Computed values

amorphous Al2O3 with 7.2 OH/nm², reaction MoCl5 → MoCl4* + Cl* at a full inhibitor layer of CF3C2H4SH (bound by CF3C2H4SH + OH* → C3H4SF3* + H2O; 2.7 per nm²), cell footprint 1.11 nm², gas pressure set to 10 Pa / transition-state theory on r2SCAN+rVV10 (remark: not checked against measurements; a product has no bond to the surface, and might desorb; a surface atom is drawn up, over an unknown barrier; from a constrained structure, not a true saddle; one patch of a glass that a learned potential made; other bonds change too; the product can fall back, so it assumes a further step that takes 1 s; the slab has a lower form; with estimated vibrations) / log10 of the net turnover frequency in s⁻¹ at 250 °C, neglecting competing reactions: -2.2 / log10 of the net turnover frequency in s⁻¹ at 400 °C, neglecting competing reactions: -2.0 / log10 of the net turnover frequency in s⁻¹ at 550 °C, neglecting competing reactions: -4.1
amorphous Si3N4 with 4.3 NH2 and 4.3 NH per nm², reaction N-H* + Ru(EtCp)2 → N-Ru(EtCp)* + EtCpH (Ru(EtCp)2 = bis(ethylcyclopentadienyl)ruthenium) at a full inhibitor layer of trichloro(propyl)silane (bound by Si(nPr)Cl3 + H* → SiC3H7Cl2* + HCl; 2.6 per nm²), less one molecule per cell,, 1.16 nm² cell, gas at 10 Pa / transition-state theory on optB88-vdW//r2SCAN+rVV10 (remark: not checked against measurements; its edge-sharing tetrahedra may be unusually reactive; one patch of a glass that a learned potential made; the slab has a lower form; with estimated vibrations) / log10 of the net turnover frequency in s⁻¹ at 150 °C, neglecting competing reactions: -32.1 / log10 of the net turnover frequency in s⁻¹ at 250 °C, neglecting competing reactions: -26.2 / log10 of the net turnover frequency in s⁻¹ at 350 °C, neglecting competing reactions: -22.2
methyl-terminated amorphous SiO2 with residual OH (2.8 Si-CH3 and 1.4 OH per nm²), a model of SiOCH, reaction O-H* + Hf(NMe2)4 → O-Hf(NMe2)3* + HNMe2 (Hf(NMe2)4 = tetrakis(dimethylamido)hafnium) at a full inhibitor layer of acetic acid (bound by AcOH + OH* → C2H3O2* + H2O; 0.7 per nm²), cell footprint 1.45 nm², gas pressure set to 10 Pa / transition-state theory on HSE06-D3(BJ)//r2SCAN+rVV10 (remark: not checked against measurements; from a constrained structure, not a true saddle; one patch of a glass that a learned potential made; the slab may have a lower form; the top may be a constrained point on the way into the layer; with estimated vibrations) / log10 of the net turnover frequency in s⁻¹ at 150 °C, neglecting competing reactions: -2.0 / log10 of the net turnover frequency in s⁻¹ at 250 °C, neglecting competing reactions: -2.7 / log10 of the net turnover frequency in s⁻¹ at 350 °C, neglecting competing reactions: -3.1
Mo (110), bare, reaction Ru(EtCp)2 → Ru(EtCp)* + EtCp* (Ru(EtCp)2 = bis(ethylcyclopentadienyl)ruthenium) at a full inhibitor layer of acetic acid (bound by AcOH → C2H3O* + O* + ½ H2; 3.9 per nm²), cell footprint 1.54 nm², gas pressure set to 10 Pa / transition-state theory on rev-vdW-DF2//r2SCAN+rVV10 (remark: not checked against measurements; a product has no bond to the surface, and might desorb; from a constrained structure, not a true saddle; its electronic state is in doubt; the product can fall back, so it assumes a further step that takes 1 s; the top may be a constrained point on the way into the layer; with estimated vibrations) / log10 of the net turnover frequency in s⁻¹ at 150 °C, neglecting competing reactions: -20.5 / log10 of the net turnover frequency in s⁻¹ at 250 °C, neglecting competing reactions: -17.0 / log10 of the net turnover frequency in s⁻¹ at 350 °C, neglecting competing reactions: -16.1